- YRhSn (P-62m), r2SCAN structure: PBEsol + Boltzmann transport with a constant mean free path (remark: not checked against measurements) transverse orbital magnetoresistance Δρ/ρ (averaged over three axes, with field times mean free path at 100 T nm) 1.3 %, transverse orbital magnetoresistance Δρ/ρ (averaged over three axes, with field times mean free path at 1000 T nm) 32 %, longitudinal orbital magnetoresistance Δρ/ρ (averaged over three axes, with field times mean free path at 100 T nm) 0.56 %, longitudinal orbital magnetoresistance Δρ/ρ (averaged over three axes, with field times mean free path at 1000 T nm) 11 %
- HI/Co(0001), clean surface, adsorbed without dissociation, 1.19/nm²: r2SCAN+rVV10 (remark: at best metastable, as a reacted form is lower in r2SCAN+rVV10) deformation energy of the surface 0.05 eV, deformation energy of the adsorbate 0.03 eV, interaction energy of the deformed adsorbate and surface -0.73 eV, nonlocal dispersion term of the adsorption energy -0.29 eV, zero-point energy change on adsorption 0.02 eV, highest harmonic wavenumber of the adsorbate 1879 cm-1
- wurtzite GaN, (0001) film at +2% biaxial strain: r2SCAN+rVV10 volume per cation site 23.30 Å³, c/a ratio 1.581, mean internal parameter u 0.3815, mean in-plane stress (positive if tensile) 8.3 GPa
- amorphous InGaZnO_x (In/Ga/Zn molar ratio 3/1/2), O atom (bonded to 3 In and 1 Ga at 1.99 to 2.36 Å), melt-quench model no. 6, without defects: r2SCAN (remark: such values missed their lab check; a learned potential made the glass) quadrupole coupling C_Q of ¹⁷O -3.32 MHz, field-gradient asymmetry η 0.73
- free-standing (101) slab of tetragonal (P42/nmc) HfO2 with 5 cation layers, hkl in the 3.6 × 3.6 × 5.2 Å cell setting, 3 HCl/45 Å² adsorbed on each face: r2SCAN on r2SCAN+rVV10 geometries (remark: not checked against measurements) energy of the crystal that it was cut from relative to the bulk monoclinic (P21/c) phase 147.5 meV per cation
- amorphous InGaZnO4, O atom (bonded to 3 In and 1 Zn at 2.02 to 2.34 Å), melt-quench model no. 8, without defects: HSE06 on r2SCAN geometries (remark: such values missed their lab check; a learned potential made the glass) quadrupole coupling C_Q of ¹⁷O -1.95 MHz
- amorphous In-Zn-O with In:Zn = 1:3, O atom (bonded to 4 Zn; 3.35 Å from the defect) at an O vacancy holding one H (charge +1; as H on metal; the missing O was bonded to 1 In and 3 Zn; nearest metals Zn at 1.7 Å, In at 2.1 Å, Zn at 2.2 Å, Zn at 2.5 Å and Zn at 3.1 Å): HSE06 on r2SCAN geometries (remark: such values missed their lab check; a learned potential made the glass) quadrupole coupling C_Q of ¹⁷O -2.27 MHz
- TS2 for cleavage of the Si–O bond of the SiO2 model cluster Si(OSiH3)2(OCH3)-OSiH3 by HF in water, 3 further explicit waters, etchant at 1 mol/L, associative path; at this point: H transfer: ωB97M-V/SMD//B3LYP-D4 Si-O Wiberg bond order (bond to the leaving group) 0.46, intrinsic atomic orbital charge on the central Si 1.89 e, intrinsic atomic orbital charge on the leaving O -0.93 e
- amorphous SiO2 with 4.1 Si-CH3 per nm², surface Si atom (bonded to 4 O; 2.2 Å below the adsorbate-free surface's top heavy atom) beside reacted RuO4 (turned into CH3O4Ru (with CH3 from the slab, on Si)), coverage 0.69 per nm²: r2SCAN+rVV10 (remark: one small patch, and a learned potential made the glass; other products may be lower) shortest bond length Si-O 1.60 Å, longest bond length Si-O 1.64 Å
- interstitial H in a stack of orthorhombic Hf0.5Zr0.5O2 between TiN(111) electrodes with 5.6 more O per nm², 2.5 Å from the outermost atomic plane of the electrode at interface 1, 6.3×10¹³ cm⁻²: r2SCAN (remark: one site in one model; not checked against measurements) formation energy at the electrode's Fermi level (against H2 molecules) 0.23 eV
- the reaction SiI3OCH(CH3)2* → SiI2OCH(CH3)2* + I* on Si-terminated C49-TiSi2(021) (axes a < c < b): r2SCAN+rVV10//rev-vdW-DF2 (remark: the same calculation in rev-vdW-DF2 missed its lab check) activation barrier from the adsorbed reactant 0.08 eV, energy of the transition state relative to the gas-phase reactant -0.62 eV
- Zn-O bond cleavage in Zn(OH)(H2O)2-OZn(OH)(H2O)2 (a cluster model for In, Ga, Zn or Sn oxides such as IGZO or ITO) by aqueous HF, 3 additional explicit H₂O, etchant at 1 mol L⁻¹, path starting with binding of the new group at the metal center: PBE0-D3(BJ)/SMD//B3LYP-D4 (remark: this method missed its lab check; includes the metal's uptake of water; the metal may hold too few waters; forms with a further bridge, which can be much lower, were left out) Gibbs energy of the reactant complex relative to the separated reactants (25 °C) -35.4 kJ/mol, Gibbs energy of the first transition state relative to the separated reactants (Zn-F forms, 25 °C) -22.1 kJ/mol, Gibbs energy of the intermediate relative to the separated reactants (with the bond whole and a new group other than water on the metal, 25 °C) -40.0 kJ/mol, Gibbs energy of the second transition state relative to the separated reactants (Zn-O breaks, 25 °C) 3.9 kJ/mol, Gibbs energy of the product complex relative to the separated reactants (25 °C) -30.4 kJ/mol
- C adatom on Pd(100), most favorable site, 1.6 C atoms nm⁻²: r2SCAN+rVV10 on rescaled rev-vdW-DF2 geometries (remark: the same calculation in rev-vdW-DF2 missed its lab check on pure metals) adsorption energy (C taken from gaseous CH4 minus 2 H2, negative if exothermic) 0.84 eV
- amorphous In-Ga oxide (In:Ga = 1:1), In atom (neighbours O at 2.09, 2.15, 2.17 and 2.24 Å; H at 1.90 Å; nearest metal In at 3.21 Å; 1.9 Å from the defect) at an O vacancy holding one H (charge -1; as H on metal; the missing O was bonded to 4 In; nearest metals In at 2.1 Å, In at 2.3 Å, In at 2.3 Å, In at 2.6 Å and Ga at 3.1 Å): HSE06 ΔSCF on r2SCAN geometries (remark: not checked against measurements; a learned potential made the glass; it may ionize in a larger cell; metals trap two of the electrons, and in HSE06 such forms are almost never as stable as charge +1; without the cell's charged background, about 0.2 eV higher per unit of positive charge) core-level In 3d binding-energy shift (relative to its element's mean in the defect-free film) -0.07 eV
- amorphous In-Ga-O with In:Ga = 1:2, O atom (bonded to 2 In and 1 Ga; 2.71 Å from the defect) at an O vacancy holding one H (charge +1; as H on metal; the missing O was bonded to 1 In and 2 Ga; nearest metals Ga at 1.9 Å, Ga at 2.0 Å, In at 2.3 Å, In at 3.3 Å and Ga at 3.5 Å): r2SCAN (remark: such values missed their lab check; a learned potential made the glass) quadrupole coupling C_Q of ¹⁷O 4.03 MHz, field-gradient asymmetry η 0.35
- dissociative electron attachment to gas-phase PtF2 yielding F⁻ and PtF: B2GP-PLYP-D3(BJ)//ωB97X-D3(BJ) (remark: not checked against measurements) thermochemical threshold energy at 0 K 1.10 eV